When MoOCl4 adsorbed on the Mo(321) surface is calculated with detailed balance with unit sticking on RPBE//rev-vdW-DF2 (remark: the same calculation in rev-vdW-DF2 missed its lab check on binding energies), the log10(k_des/s⁻¹) at 200 °C is -31.1, the log10(k_des/s⁻¹) at 300 °C is -22.6 and the log10(k_des/s⁻¹) at 400 °C is -16.7.
We ran detailed balance with unit sticking on RPBE//rev-vdW-DF2 on Hdmpd adsorbed on Ru(10-15) (Hdmpd: 2,4-dimethyl-1,3-pentadiene) (remark: the same calculation in rev-vdW-DF2 missed its lab check on binding energies) and found that its log10(k_des/s⁻¹) at 200 °C is 2.4, its log10(k_des/s⁻¹) at 300 °C is 5.3 and its log10(k_des/s⁻¹) at 400 °C is 7.2.
We ran detailed balance with unit sticking on r²SCAN+rVV10//rev-vdW-DF2 on SiH2Br2 on the Mo/Si-terminated (110) surface of tetragonal MoSi2 (remark: the same calculation in rev-vdW-DF2 missed its lab check on binding energies; a pose with a barely broken bond is lower; some starts fell apart, so it may be short-lived) and found that its log10(k_des/s⁻¹) at 200 °C is -4.6, its log10(k_des/s⁻¹) at 300 °C is -0.9 and its log10(k_des/s⁻¹) at 400 °C is 1.6.